Simulation summary

| compound | symmetry | system | theory | remark | result | experiment |
|---|---|---|---|---|---|---|
| ordered LiCl0.2Br0.8 | I4/mmm | - | PBE | - | electron effective mass 0.37 m₀ | - |
| GeHfIn2O7 | Cm | - | PET-OMat-S (machine-learned potential) | - | compression modulus 117 GPa | - |
| AgAlCuPt | F-43m | - | EAM (force field) | - | cell volume per atom 14.8 Å³ per atom | - |
| CaHfCo5Ni5 | Cmm2 | - | LDA | - | cell volume per atom 12.2 Å³ per atom | - |
| AlC2MoTi2 | P63mc | - | RPBE | - | calculated band gap E_g 0.00 eV | - |
| AgCLiO3 | Cc | - | PBEsol | - | cell volume per atom 11.1 Å³ per atom | - |
| Hf2ZrS6 | R-3 | +2% biaxial strain in the (0001) plane | SevenNet-0+D3(BJ) (machine-learned potential) | - | cell volume per atom 22.1 Å³ per atom | - |
| orthorhombic germanium monosulfide | - | - | r²SCAN+rVV10 | - | formation energy -0.33 eV per atom | formation enthalpy = -69 kJ/mol, or -0.358 eV/atom (298 K) |
| LN-type zinc metastannate | - | - | PBE | - | calculated direct band gap 1.244 eV | band gap = 3.4 eV |
| ScAl3N4 | C2/m | on the lattice of GaAl3N4 | PBEsol | - | electron effective mass 0.66 m₀ | - |
| TiTa2Si6 | C222 | -3% uniaxial strain along [010] | PBE | - | longest Si bond length in the first coordination shell 2.818 Å; average strain perpendicular to the loading direction 0.440 % | - |
| CaMgHf2P4 | P4/mmm | +2.25% shear strain between [110] and [001] | LDA | doubtful | average DOS within approximately ±0.2 eV of the Fermi level 0.235 states/eV per atom | - |